crystal	space group	case	functional	remark	result
F<sub>2</sub>O<sub>4</sub>Zn<sub>5</sub>	Cm, #8	-	r2SCAN meta-GGA	-	electronic dielectric permittivity ε<sub>el</sub> (r2SCAN meta-GGA) 3.56
Co2WGa	Fm-3m	-	r2SCAN meta-GGA	-	total magnetic moment per atom 0.74 μB per atom
(121)-oriented Gd<sub>2</sub>HfMgO<sub>6</sub> surface	P2<sub>1</sub>/m, #11	-	band alignment (HSE06, as a correction to r²SCAN)	about 1.3 eV less on a face of like energy	valence-band discontinuity ΔE<sub>v</sub> seen by holes from GaAs (HSE06 hybrid functional) 2.02 eV; limiting band-offset barrier for carriers from GaAs at the most stable face (HSE06) 2.02 eV
AlBeO<sub>4</sub>V	P4<sub>1</sub>22, #91	-	HSE06 hybrid DFT	-	calculated minimum direct band gap 1.81 eV
GdHO	Pnma, #62	-	HSE06 hybrid DFT	-	calculated band gap 3.85 eV
MgHf15C8N8	P1	-	DFT-LDA	-	bulk modulus B 270 GPa
O<sub>12</sub>Sc<sub>5</sub>Tl<sub>3</sub>	P1, #1	neutral point defect v<sub>O</sub>, O-rich	r2SCAN meta-GGA	-	E<sub>f</sub> 2.30 eV
Mg<sub>2</sub>O<sub>4</sub>Ti	Pnma, #62	-	r2SCAN meta-GGA	-	electronic dielectric permittivity ε<sub>el</sub> (r2SCAN meta-GGA) 3.38
Ni<sub>2</sub>Se<sub>3</sub>Ta	P2<sub>1</sub>/m, #11	-	r²SCAN+rVV10	-	energy of exfoliation 22.8 meV/Å^2; exfoliation energy without dispersion correction 4.9 meV/Å^2
Cu<sub>2</sub>Se<sub>3</sub>Si	P2<sub>1</sub>/c, #14	-	r²SCAN+rVV10	-	total magnetic moment per atom 0.00 μB per atom
Br<sub>6</sub>CoZr<sub>7</sub>	R-3, #148	-	r2SCAN meta-GGA	-	cell volume per atom 25.4 Å³/atom
InRbSbTe	P-1, #2	-	r²SCAN+rVV10	-	cell volume per atom 38.6 Å³/atom
Co<sub>3</sub>MnSc<sub>2</sub>	R-3m, #166	-	r2SCAN meta-GGA	-	total magnetic moment per atom 1.06 μB per atom
Al<sub>12</sub>CaCo<sub>10</sub>Li<sub>6</sub>Na	P4mm, #99	-	r2SCAN meta-GGA	-	D<sub>calc</sub> 3.59 g/cm³; E<sub>compound</sub> − E<sub>competing</sub> phases 51 meV/atom; cohesion energy 3.78 eV atom⁻¹; density of states at the Fermi level 0.32 per eV per atom
ScMg2Ni	Cmcm	-	r2SCAN meta-GGA	-	formation energy per atom -0.24 eV atom⁻¹
Cd<sub>7</sub>ClHS<sub>7</sub>	P2<sub>1</sub>/m, #11	-	HSE06+D3	-	total magnetic moment per atom 0.00 μB per atom
Hf<sub>2</sub>InRh<sub>2</sub>	P4/mbm, #127	-	r2SCAN meta-GGA	-	cell volume per atom 18.3 Å³/atom
Zr3Al2O	P4132	-	r2SCAN meta-GGA	-	formation energy per atom -1.32 eV atom⁻¹
Hf8In4N5	R-3m	-	r²SCAN, quasi-harmonic to first order	-	mean linear thermal expansion coefficient at 300 K from r2SCAN 8.3 10⁻⁶/K; linear thermal expansivity α averaged from 300 K to 1000 K using the r2SCAN meta-GGA 9.0 10⁻⁶/K; average Grüneisen parameter at 300 K (r2SCAN) 1.71; isochoric temperature derivative of pressure at 300 K from r2SCAN 3.88 MPa/K
Ir<sub>2</sub>O<sub>10</sub>Ti<sub>3</sub>	Cmmm, #65	-	r2SCAN meta-GGA	-	formation energy per atom -2.33 eV atom⁻¹
N<sub>27</sub>NbTaV<sub>25</sub>	P-6m2, #187	-	r2SCAN meta-GGA	-	formation energy per atom -1.34 eV atom⁻¹
As<sub>7</sub>BiGa<sub>8</sub>	F-43m, #216	-	HSE06 hybrid DFT	-	cell volume per atom 24.0 Å³/atom
CsSc3Te4	R-3m	-	r²SCAN+rVV10	-	D<sub>calc</sub> 5.39 g/cm³; E<sub>compound</sub> − E<sub>competing</sub> phases 37 meV/atom; cohesion energy 4.32 eV atom⁻¹; density of states at the Fermi level 0.53 per eV per atom
Mn2GeTe	Ima2	-	r2SCAN meta-GGA	-	cell volume per atom 22.8 Å³/atom